Simulation summary

| compound | symmetry | theory | remark | energy of mixing ΔE<sub>mix</sub> (reference states: Ti<sub>3</sub>Ni<sub>2</sub>Al and Ti<sub>3</sub>Ag<sub>2</sub>Al, both in space group P4/mmm) [meV/atom] |
|---|---|---|---|---|
| AgAlNiTi<sub>3</sub> | I4/mmm | r2SCAN+rVV10 | doubtful: the cells may be in different spin or electronic states, so their differences needn't come from the stated change | 74.55 |